Calculated properties

Compound & Symmetry & Case & Functional & Result & lab value \\
\hline
NaAgCl2 & R3m & - & PET-OMat-S+D3(BJ) (machine-learned potential) & volume per atom 27.3 Å³ per atom & - \\
cubic CdO & Fm-3m & - & r2SCAN & volumetric mass density 8.185 g cm⁻³; average distance from each atom to its closest neighbor 2.353 Å; a 4.706 Å; mean distance d$_{avg}$ of the 6 nearest atoms from the Cd site 2.353 Å & density 8.15 g/cm³ (293 K, crystalline), a = 4.69 Å (sodium chloride structure, 298 K) \\
rhombohedral Pt$_2$Co$_3$Si$_{10}$ & R-3m & - & PBE & E$_{form}$ -0.39 eV/atom & - \\
TaNbN2 & Imm2 & -2% biaxial strain in the (100) plane & PBE & density of states within about 0.2 eV of the Fermi energy 0.073 states/eV per atom & - \\